When an I dopant on a Br site (IBr) (site 1 of 2) in Na2AgSbBr6 (R3) (1 of 24 replaced) is calculated with r²SCAN+D3(BJ) (remark: doubtful: it includes the strain energy of another functional's geometry), the substitution energy E_sub is 0.44 eV.
When a Na dopant on a Mg site (NaMg) in Mg2Pb5Se7 (P-1) (1 of 4 replaced) is calculated with PET-OMAD-S (machine-learned potential), the substitution energy E_sub is 0.45 eV.
When a Se dopant on a P site (SeP) in MgHgSn2P4 (I-4) (1 of 16 replaced) is calculated with HSE06 (remark: doubtful: it includes the strain energy of another functional's geometry), the substitution energy E_sub is 0.25 eV.
We ran LDA on a Cd dopant on a Ga site (CdGa) in ZrNi4Ga (F-43m) (1 of 4 replaced) (remark: doubtful: it includes the strain energy of another functional's geometry) and found that its substitution energy E_sub is 0.41 eV.
We ran N12 on a Ge dopant on an As site (GeAs) (site 7 of 7) in In5Ga2As7 (P1) (1 of 14 replaced) and found that its substitution energy E_sub is 1.21 eV.
We ran r²SCAN on a Se dopant on an O site (SeO) (site 3 of 3) in zirconium molybdate (ZrMo2O8) (C2/m) (1 of 48 replaced) (remark: doubtful: it includes the strain energy of another functional's geometry) and found that its substitution energy E_sub is 3.02 eV.
When Ga substituting for Mg in MgAg2GeO4 (I-4) (1 in 4) is calculated with r²SCAN, the substitution energy E_sub is 1.99 eV.
We ran r²SCAN+rVV10 on a C dopant on a Se site (CSe) (next to 1 Ti and 2 Zr) in ZrTiSe4 (P2/m) (1 of 16 replaced) and found that its substitution energy E_sub is 4.24 eV.
We ran SevenNet-0 (machine-learned potential) on Bi substituting for Ga in chalcopyrite CuGaTe2 (I-42d) (1 in 8) and found that its substitution energy E_sub is 0.93 eV.
When a Sr dopant on a Ba site (SrBa) in cubic double perovskite Ba2ZnReO6 (1 of 8 replaced) is calculated with SevenNet-0 (machine-learned potential), the substitution energy E_sub is 0.08 eV.
When Ag substituting for Sn in Ti2Sn (P63/mmc) (1 in 12) is calculated with r²SCAN+D3(BJ)+SOC (remark: doubtful), the substitution energy E_sub is 1.74 eV.
We ran r²SCAN+SOC on a Ge dopant on a Te site (GeTe) in wurtzite cadmium telluride (1 of 18 replaced) (remark: doubtful: it includes the strain energy of another functional's geometry) and found that its substitution energy E_sub is 3.22 eV.
When a Si dopant on a C site (SiC) in Y6In2C (Fm-3m) (1 of 4 replaced) is calculated with MS1 (remark: doubtful: it includes the strain energy of another functional's geometry), the substitution energy E_sub is 1.75 eV.
When a Ta dopant on a Zr site (TaZr) in ZrSnPtS6 (P3m1) (1 of 4 replaced) is calculated with MACE-MPA-0 (machine-learned potential) (remark: doubtful: it includes the strain energy of another functional's geometry), the substitution energy E_sub is 1.51 eV.
We ran SevenNet-l3i5 (machine-learned potential) on a Bi dopant on a Si site (BiSi) in La4SiAs2Se (P2/m) (1 of 4 replaced) and found that its substitution energy E_sub is -0.99 eV.
When a Ti dopant on a vanadium site (Ti_V) in strontium pyrovanadate (Sr2V2O7) (C2/m) (1 of 6 replaced) is calculated with PBEsol, the substitution energy E_sub is 1.30 eV.
When an Al dopant on a Hg site (AlHg) in Hg2As3Br (C2/c) (1 of 12 replaced) is calculated with r²SCAN+D3(BJ) (remark: doubtful: it includes the strain energy of another functional's geometry), the substitution energy E_sub is -0.15 eV.
We ran r²SCAN on a Pd dopant on a Pt site (PdPt) in SrPtAl6 (P4/mmm) (1 of 4 replaced) and found that its substitution energy E_sub is 0.93 eV.
When a Se dopant on an O site (SeO) (site 1 of 4) in strontium orthogermanate (Sr2GeO4) (P2_1/c) (1 of 16 replaced) is calculated with LDA (remark: doubtful: it includes the strain energy of another functional's geometry), the substitution energy E_sub is 4.14 eV.
We ran HSE06 on a Cu dopant on an Au site (CuAu) (next to 10 Au and 2 Sn) in Au5Sn (R32) (1 of 20 replaced) and found that its substitution energy E_sub is -0.06 eV.
When a Ti dopant on a Ni site (TiNi) in CsCl-type nickel monoaluminide (1 of 16 replaced) is calculated with LAK (remark: doubtful: it includes the strain energy of another functional's geometry), the substitution energy E_sub is 1.68 eV.
We ran HSE06 on Hf substituting for Zr in Zr2PdNi3In2 (P-4m2) (1 in 8) and found that its substitution energy E_sub is 0.06 eV.
We ran AM05 on a P dopant on a Te site (PTe) in chalcopyrite silver aluminum telluride (1 of 16 replaced) (remark: doubtful: it includes the strain energy of another functional's geometry) and found that its substitution energy E_sub is 0.93 eV.
When a Sn dopant on a Nb site (SnNb) (6-fold site) in Nb3B2 (P4/mbm) (1 of 18 replaced) is calculated with r²SCAN, the substitution energy E_sub is 4.20 eV.